Computed values

C interstitial near the 4H-SiC(11-20)/nitrided SiO2 interface, depth 0.9 Å in amorphous SiO2 measured from interface 2, 1 N bonds in the +2 charge state, 1 H + 1 O + 2 Si bonds in the -2 charge state / HSE06 hybrid DFT (remark: one site in one model; shallow levels aren't counted; the defect moves or rebonds away from this site) / thermodynamically stable charge state with E_F at the 4H-SiC valence band maximum: 1 e / stable charge state for E_F at the 4H-SiC conduction band minimum: -1 e
individual Ag adatom at the Rh(111) B-step with triangular microfacets / transition-state theory on r2SCAN+rVV10 with PBEsol's prefactor (remark: this method missed its lab check on barriers; the slab's magnetism may be an artefact; the prefactor is assumed, and may be tenfold off) / step-down rate per path via exchange with a step-edge atom at 25 °C: 0.037 s⁻¹ / step-down rate per path via exchange with a step-edge atom at 100 °C: 19 s⁻¹ / step-down rate per path via exchange with a step-edge atom at 250 °C: 25000 s⁻¹ / step-down rate per path via exchange with a step-edge atom at 400 °C: 1.3e+06 s⁻¹
reaction Mo(CH2CHCH2)Cp(CO)2* → Mo(CH2CHCH2)Cp(CO)* + CO* on Mo(321) precovered with 6.6 CO per nm², slab cell with a surface area of 1.67 nm² / r2SCAN+rVV10//rev-vdW-DF2 (remark: the same calculation in rev-vdW-DF2 missed its lab check on clean surfaces' barriers; the saddle has no imaginary mode on a rigid slab; the clean surface was searched harder than the layer; the saddle is mainly another motion than the bond's breaking) / ΔE_a,app (covered − clean), with gas-phase reference states: 2.17 eV
wurtzite ZnO(0001) sandwiched between short-circuited Co(0001) electrodes, 8 cation monolayers, hcp Co strained to match the film in-plane, atomically abrupt single-domain model / r2SCAN+rVV10 (remark: the same calculation in HSE06 missed its lab check; an electrode reconstructed; carriers spilled into the film in r2SCAN+rVV10, so barriers and fields reflect a pinned band edge, not the interface) / φ_Bn at the interface where P points from the electrode into the film: -0.76 eV / n-type Schottky barrier with polarisation pointing towards the interface: 0.24 eV / hole Schottky barrier height with polarization pointing away from the interface: 1.94 eV / hole Schottky barrier height with polarization pointing toward the interface: 0.94 eV
restructured pre-fluorinated monoclinic HfO2(-111) carrying F, following adsorption of 3.1 HF molecules per nm², removal of one surface atom as HfF4(g), 1.31 nm² slab cell / RPBE//r2SCAN+rVV10 (remark: not checked against measurements; a rebuilt layer, which a real surface needn't reach; an upper bound) / E_removal (easiest site found, any ligands from the surface): 0.78 eV
cubic C1 Si1 in F-43m, N_i at the 90° C-core Shockley partial, Burgers vector 1/6⟨112⟩, line along ⟨110⟩, glide plane (111), core structure: glide set, with the double-period reconstruction, one defect per 12.3 Å of line / r2SCAN meta-GGA / nearest-neighbor distance of N in bulk, q = +1: 1.32 Å / Löwdin atomic charge on N in the bulk (q = +1): -0.62 e / Hirshfeld moment on the N atom in the bulk crystal (q = +1): 0.11 μ_B
hydroxylated (101) face of α-cristobalite SiO2 with 4.9 OH nm⁻² present as single silanols, band of the torsion of OH bonded to Si (one mode per cell) at the reacting site before the step O-Hf(OMe)3* → O-HfH(OMe)2* + H2C=O (earlier: Hf(OMe)4 monomer binds at O-H and loses OMe as MeOH), 1.6 nm² per periodic cell / r2SCAN+rVV10 (remark: such values missed their lab check in r2SCAN+rVV10) / ω_harm: 776 1/cm / harmonic vibrational frequency upon H-to-D isotopic substitution: 554 1/cm
pristine W(110), surface W atom (bonded to 10 W, and to Cl and Ti of the adsorbate; 0.1 Å above the adsorbate-free surface's top heavy atom; one of 2 alike) beside the adsorbed product of the step TiCl2* → TiCl* + Cl* (earlier: TiCl4 dissociates at its bond to Cl, then the fragment gives Cl to the face), surface coverage 0.88 nm⁻² / r2SCAN ΔSCF on r2SCAN+rVV10 geometries (remark: its lab check passed, but had no case like this; the product may have lower forms) / W 4f7/2 core-level binding energy relative to E_F (calibrated against one experimental peak): 31.30 eV / W 4f7/2 binding energy shift relative to the substrate peak: -0.09 eV / initial-state part of BE(W 4f7/2) − BE(substrate W 4f7/2): 0.03 eV / core-hole screening contribution to the W 4f7/2 BE shift relative to the substrate signal: -0.12 eV
monoclinic ZrO2, pair made of F replacing O and F replacing O, charge state +1, total spin 1/2, O sites with CN = 3 (avg. O–Zr 2.09 Å) and CN = 3 (avg. 2.09 Å), point group ≈ C1 / r2SCAN on HSE06 geometries / summed spin population Σρ(F): 0.05 electrons / summed spin population Σρ(O): 0.25 electrons / summed spin population Σρ(Zr): 0.69 electrons
wurtzite AlN in P6_3mc, pair made of Sc replacing Al and Hf replacing Al, charge -1, spin 1, about Cs symmetry, nucleus: N with 3 Al at 1.86 to 1.87 Å, 1 Sc at 2.13 Å and 1 Hf at 2.79 Å, 2.79 Å from the atom with the most spin / HSE06 hybrid DFT / nitrogen-14 hyperfine interaction tensor eigenvalue closest to zero: 0.23 MHz / intermediate-magnitude principal value of the ¹⁴N hyperfine tensor: 1.69 MHz / principal ¹⁴N hyperfine coupling constant of largest magnitude: 2.51 MHz / core polarisation term of the ¹⁴N isotropic HFCC: -0.41 MHz
Cl-passivated Ge(100)-(2×1), one Cl per dimer atom, with 6.3 O per nm² adsorbed, reaction 1/2 O2(g) → O(surface), 1.28 nm² slab cell / r2SCAN+rVV10 (remark: this method missed its lab check on metals; a rebuilt layer, which a real surface needn't reach) / average reaction energy from zero to this coverage: -2.52 eV / incremental reaction energy, averaged from 3.1 per nm² up to this coverage: -2.57 eV
Si(100)-(2×1), with one H on each dimer atom, reaction Si-H* + TaF5 → Si-TaF4* + HF (ligand exchange on a hydrogen-ended surface), 1.18 nm² cell / rev-vdW-DF2//r2SCAN+rVV10 (remark: not checked against measurements) / adsorption energy prior to reaction (negative values indicate binding): -0.52 eV / overall reaction energy ΔE (isolated reactants → isolated products): 1.09 eV / ΔE (separated reactants → adsorbed products, before desorption): 0.85 eV / gaseous product desorption energy: 0.24 eV